crystal  system  method  remark  result
amorphous indium zinc oxide with an atomic In:Zn ratio of 1:1  Zn atom (bonded to 4 O; 3.15 Å from the defect) at interstitial H (charge -1; as H on metal; nearest metals In at 1.8 Å, Zn at 2.6 Å, In at 3.1 Å, Zn at 3.1 Å and Zn at 3.1 Å)  LAK on r²SCAN geometries  such values missed their lab check; a learned potential made the glass; usually not the lowest form at this charge  quadrupole coupling C_Q of ⁶⁷Zn 22.6 MHz
amorphous indium zinc oxide with an atomic In:Zn ratio of 2:1  Zn atom (bonded to 4 O at 1.98 to 2.12 Å), non-defective cell, melt-quench realization 6  HSE06 on r²SCAN geometries  such values missed their lab check; a learned potential made the glass  quadrupole coupling C_Q of ⁶⁷Zn -17.9 MHz
amorphous Ga-Zn oxide (Ga:Zn = 1:5)  Zn atom (bonded to 4 O at 1.95 to 2.04 Å), defect-free, quenched sample 5  r²SCAN  such values missed their lab check; a learned potential made the glass  quadrupole coupling C_Q of ⁶⁷Zn -16.5 MHz; field-gradient asymmetry η 0.76
amorphous indium zinc oxide with an atomic In:Zn ratio of 1:5  Zn atom (bonded to 4 O at 1.95 to 2.06 Å), non-defective cell, melt-quench realization 6  HSE06 on r²SCAN geometries  such values missed their lab check; a learned potential made the glass  quadrupole coupling C_Q of ⁶⁷Zn 22.2 MHz